DFT results

r2SCAN+U gives CoZrF6 in No. 47 a calculated density of 3.27 g cm⁻³ and an energy above the convex hull of competing phases of 92 meV per atom.
r2SCAN+rVV10 gives CdGeSeBr2 in No. 63 a calculated density of 5.14 g cm⁻³, an energy above the convex hull of competing phases of 76 meV per atom and a cohesive energy (E_coh) of 2.86 eV/atom.
PBE gives ErTi2B6 in No. 191 a calculated density of 6.36 g cm⁻³, an energy above the convex hull of competing phases of 11 meV per atom and a total DOS at the Fermi energy of 0.19 per eV per atom.
r2SCAN+rVV10 predicts that Rb2ReI2Cl4 in I4/m has a calculated density of 4.37 g cm⁻³, an energy above the convex hull of competing phases of 23 meV per atom and a cohesive energy (E_coh) of 3.35 eV/atom.
r2SCAN predicts that CsLiFeS2 in C2/m has a calculated density of 3.74 g cm⁻³, an energy above the convex hull of competing phases of 13 meV per atom and a cohesive energy (E_coh) of 3.74 eV/atom.
r2SCAN predicts that Pt5CrO12 in No. 10 has a calculated density of 7.05 g cm⁻³, an energy above the convex hull of competing phases of 90 meV per atom, a cohesive energy (E_coh) of 4.46 eV/atom and a total DOS at the Fermi energy of 0.24 per eV per atom.
r2SCAN+U predicts that Pb2TiReO6 in No. 12 has a calculated density of 9.89 g cm⁻³ and an energy above the convex hull of competing phases of 58 meV per atom.
r2SCAN gives NaLiO in No. 148 a calculated density of 2.30 g cm⁻³ and a cohesive energy (E_coh) of 3.35 eV/atom.
r2SCAN predicts that LiPdPtAs in No. 129 has a calculated density of 11.10 g cm⁻³, an energy above the convex hull of competing phases of 132 meV per atom, a cohesive energy (E_coh) of 4.00 eV/atom and a total DOS at the Fermi energy of 0.37 per eV per atom.
r2SCAN predicts that Ti3Fe2RuGe3 in No. 38 has a calculated density of 7.42 g cm⁻³, a cohesive energy (E_coh) of 5.15 eV/atom and a total DOS at the Fermi energy of 0.426 per eV per atom.
r2SCAN+rVV10 gives ThGeF8 in Cm a calculated density of 5.11 g cm⁻³ and a cohesive energy (E_coh) of 5.25 eV/atom.
r2SCAN predicts that ThAu2Si2 in No. 139 has a calculated density of 11.82 g cm⁻³, an energy above the convex hull of competing phases of 2 meV per atom, a cohesive energy (E_coh) of 5.00 eV/atom and a total DOS at the Fermi energy of 0.29 per eV per atom.
r2SCAN gives NaCuTe in No. 215 a calculated density of 3.61 g cm⁻³ and a cohesive energy (E_coh) of 2.79 eV/atom.
r2SCAN+U predicts that MnI2 in No. 58 has a calculated density of 4.93 g cm⁻³ and an energy above the convex hull of competing phases of 62 meV per atom. Measurements on MnI2 (P-3m1) find a density of 5 g/cm³.
PBE gives Li2(N3)Br in No. 72 a calculated density of 2.10 g cm⁻³, an energy above the convex hull of competing phases of 26 meV per atom and a cohesive energy (E_coh) of 4.00 eV/atom.
r2SCAN+rVV10 gives BaFe2Cl8 in No. 82 a calculated density of 2.79 g cm⁻³, an energy above the convex hull of competing phases of 17 meV per atom and a cohesive energy (E_coh) of 3.70 eV/atom.
r2SCAN predicts that Sm2AgIn3 in P3m1 has a calculated density of 8.11 g cm⁻³, an energy above the convex hull of competing phases of -21 meV per atom and a total DOS at the Fermi energy of 0.16 per eV per atom.
PBE predicts that UB2 in No. 191 has a calculated density of 13.02 g cm⁻³, an energy above the convex hull of competing phases of -162 meV per atom, a cohesive energy (E_coh) of 6.85 eV/atom and a total DOS at the Fermi energy of 0.83 per eV per atom. When it is measured, the density is 12710 kg/m³ and the cohesive energy is 430.3 kcal/mol (derived from formation enthalpy at 298 K).
PBE gives CrN in P63/mmc (no spin) a calculated density of 6.76 g cm⁻³, a cohesive energy (E_coh) of 5.20 eV/atom and a total DOS at the Fermi energy of 0.75 per eV per atom. Measurements on CrN (NaCl type, Fm-3m) find a cohesive energy of 5.14 eV per atom. Measurements on CrN (cubic, Fm-3m) find a density of 6.14 g/cm³ (theoretical density).
r2SCAN+U+rVV10 predicts that Mn4NBr5 in C2/m has a calculated density of 4.80 g cm⁻³ and an energy above the convex hull of competing phases of 83 meV per atom.
r2SCAN gives AgOCN in P21/m a calculated density of 4.19 g cm⁻³, an energy above the convex hull of competing phases of 231 meV per atom and a cohesive energy (E_coh) of 4.81 eV/atom. In experiments on it, the density is 4 g/cm³ (293 K).
PBE predicts that RbIF6 in No. 225 has a calculated density of 2.35 g cm⁻³, an energy above the convex hull of competing phases of -98 meV per atom and a cohesive energy (E_coh) of 3.08 eV/atom.
r2SCAN gives AlB2-type TiB2 a calculated density of 4.52 g cm⁻³, a cohesive energy (E_coh) of 6.80 eV/atom and a total DOS at the Fermi energy of 0.12 per eV per atom. In experiments on TiB2 (P6/mmm), the density is 4520 kg/m³, or 4.52 g/cm³ (hexagonal) and the cohesive energy is 6.53 eV per atom (hexagonal, atomization energy from thermochemical data at 298 K).
r2SCAN predicts that K2AgF6 in C2/m has a calculated density of 3.72 g cm⁻³, an energy above the convex hull of competing phases of -52 meV per atom and a cohesive energy (E_coh) of 3.11 eV/atom.
r2SCAN+rVV10 gives cubic elpasolite Rb2NaHoF6 a calculated density of 4.71 g cm⁻³.
r2SCAN+rVV10 gives NeTl2Ca3O4 in P-3m1 a calculated density of 5.80 g cm⁻³ and a cohesive energy (E_coh) of 4.45 eV/atom.
r2SCAN predicts that 3R-CaSi2 in R-3m has a calculated density of 2.38 g cm⁻³, an energy above the convex hull of competing phases of -15 meV per atom, a cohesive energy (E_coh) of 4.24 eV/atom and a total DOS at the Fermi energy of 0.22 per eV per atom. In the lab, CaSi2 (C12, R-3m) shows a density of 2.5 g/cm³.
PBE gives Cs2TlCrF6 in No. 225 a calculated density of 5.20 g cm⁻³, an energy above the convex hull of competing phases of -23 meV per atom and a cohesive energy (E_coh) of 4.06 eV/atom.
r2SCAN gives Sb6O13 in No. 8 a calculated density of 5.56 g cm⁻³, an energy above the convex hull of competing phases of 31 meV per atom and a cohesive energy (E_coh) of 4.18 eV/atom.
PBE gives Ni5CuB4 in No. 12 a calculated density of 7.56 g cm⁻³, an energy above the convex hull of competing phases of 20 meV per atom, a cohesive energy (E_coh) of 5.46 eV/atom and a total DOS at the Fermi energy of 0.39 per eV per atom.
r2SCAN gives NaTl2GaF6 in Fm-3m a calculated density of 6.89 g cm⁻³, an energy above the convex hull of competing phases of -34 meV per atom and a cohesive energy (E_coh) of 3.95 eV/atom.
r2SCAN+rVV10 gives Ag2InTaS4 in No. 121 a calculated density of 5.49 g cm⁻³ and a cohesive energy (E_coh) of 4.25 eV/atom.